DFT results

amorphous In-Ga-Zn-O (In:Ga:Zn = 1:4:1), In atom (bonded to 5 O; 3.87 Å from the defect) at an O vacancy (charge 0; the missing O was bonded to 3 Ga; nearest metals Ga at 1.4 Å, Ga at 1.7 Å, Ga at 2.4 Å, Ga at 3.5 Å and In at 3.6 Å) by DFT-r2SCAN (remark: not checked against measurements; a learned potential made the glass; with the core hole its sign may differ) => initial-state contribution to the In 1s binding energy shift from the average over In atoms in the defect-free film -0.41 eV, initial-state ΔBE(In 1s) vs. the same atom without the defect 0.04 eV
amorphous In-Ga-Zn-O (In:Ga:Zn = 1:1:4), Ga atom (with a share of the trapped electrons; neighbours O at 1.89, 1.92 and 1.92 Å; nearest metal Zn at 2.57 Å; 1.57 Å from the defect) at an O vacancy (charge 0; the missing O was bonded to 1 In, 1 Ga and 2 Zn; nearest metals Ga at 1.6 Å, Zn at 1.7 Å, In at 2.1 Å, Zn at 2.6 Å and Ga at 3.3 Å) by LAK on r2SCAN geometries (remark: such values missed their lab check; a learned potential made the glass) => ⁷¹Ga quadrupole coupling C_Q (eQV_zz/h) -13.7 MHz, asymmetry ηQ of the quadrupole coupling tensor 0.21
a-GaZnO (Ga:Zn = 1:1), Zn atom (bonded to 5 O; 2.65 Å from the defect) at interstitial H (charge +1; as a hydroxyl; nearest metals Zn at 2.3 Å, Ga at 2.6 Å, Ga at 2.6 Å, Zn at 2.6 Å and Zn at 2.7 Å) by DFT-r2SCAN (remark: not checked against measurements; a learned potential made the glass; without the cell's charged background, about 0.2 eV higher per unit of positive charge; with the core hole its sign may differ) => initial-state contribution to the Zn 1s binding energy shift from the average over Zn atoms in the defect-free film 0.42 eV, initial-state ΔBE(Zn 1s) vs. the same atom without the defect 0.18 eV
PtAl2 (Fm-3m), free-standing 0.83 nm thick (110) film, 4 atomic layers, 300 K, current along [1-10] by PBEsol + non-self-consistent spin-orbit coupling on rescaled r2SCAN geometries (remark: not checked against measurements) => width-normalized ballistic conductance 6.99 G₀/nm, specific ballistic conductance Gb/A 0.650 ×10¹⁵ S/m², Sharvin conductance per unit area relative to the bulk value 0.759, electrical conductivity normalized to the bulk value for the same constant relaxation time 0.500